Calculated properties

wurtzite GaN in P63mc, No. 186, defect pair of a phosphorus-on-nitrogen substitution and interstitial nitrogen, charge 0, spin 1/2, about Cs symmetry, nucleus: N with 1 P at 1.61 Å and 3 Ga at 1.89 to 2.18 Å, part of the defect, 1.61 Å from the atom with the most spin by r2SCAN on HSE06 geometries → ¹⁴N quadrupole coupling constant e²qQ/h -2.66 MHz, net unpaired spin inside the atomic Voronoi polyhedron 0.146 electrons